First-principles data

Q: What does PBEsol give for AuK3RbICl2 in Pm?
A: The aggregate shear-wave velocity VS is 1.455 km/s and the Debye temperature from elastic wave velocities is 146.1 K.

Task: estimate the PET-OMat-S (machine-learned potential) result for Cu6Rh3Ag in Pm.
Answer: aggregate shear-wave velocity VS 2.501 km/s and Debye temperature from elastic wave velocities 352.4 K

Q: What does PBEsol give for GaPdV in P-62m?
A: The aggregate shear-wave velocity VS is 2.560 km/s and the Debye temperature from elastic wave velocities is 356.0 K.

Task: estimate the PBEsol result for Zn2CdCaS4 in Amm2.
Answer: aggregate shear-wave velocity VS 1.769 km/s and Debye temperature from elastic wave velocities 210.1 K

Task: estimate the r2SCAN result for Ni3Nb in Fmmm.
Answer: aggregate shear-wave velocity VS 3.218 km/s and Debye temperature from elastic wave velocities 467.8 K

Task: estimate the PBEsol result for Au2SrSiS3Se in P1.
Answer: aggregate shear-wave velocity VS 1.241 km/s and Debye temperature from elastic wave velocities 145.4 K

Q: What does PBEsol give for ScTaO4 (scandium tantalate) in C2/m?
A: The aggregate shear-wave velocity VS is 3.054 km/s and the Debye temperature from elastic wave velocities is 429.0 K.

Task: estimate the LDA result for AuAgNa2F8 in Fmmm.
Answer: aggregate shear-wave velocity VS 2.106 km/s and Debye temperature from elastic wave velocities 302.6 K

Task: estimate the PBEsol result for Hg3ZnSe2STe in Pm.
Answer: aggregate shear-wave velocity VS 1.454 km/s and Debye temperature from elastic wave velocities 161.5 K

Q: What does PBEsol give for SnLi2GeSeS3 in Cm?
A: The aggregate shear-wave velocity VS is 1.932 km/s and the Debye temperature from elastic wave velocities is 231.4 K.

Q: What does PBEsol give for Tl2Li2SSe3 in C2?
A: The aggregate shear-wave velocity VS is 1.478 km/s and the Debye temperature from elastic wave velocities is 166.9 K.

Task: estimate the MACE-MPA-0 (machine-learned potential) result for Ag2Y2TeSSe2 in Cm.
Answer: aggregate shear-wave velocity VS 2.056 km/s and Debye temperature from elastic wave velocities 232.0 K

Task: estimate the PET-OMAD-S (machine-learned potential) result for Pt5Pd2Ag in Amm2.
Answer: aggregate shear-wave velocity VS 1.794 km/s and Debye temperature from elastic wave velocities 244.2 K

Q: What does PBEsol give for HgAl2SeTe3 in P1?
A: The aggregate shear-wave velocity VS is 1.772 km/s and the Debye temperature from elastic wave velocities is 188.5 K.

Q: What does PET-MAD-S 1.6 (machine-learned potential) give for GaAlY6Se4 in C2/m?
A: The aggregate shear-wave velocity VS is 2.932 km/s and the Debye temperature from elastic wave velocities is 329.6 K.

Q: What does PBEsol give for Pt2Rb3CsH4 in Amm2?
A: The aggregate shear-wave velocity VS is 1.181 km/s and the Debye temperature from elastic wave velocities is 137.8 K.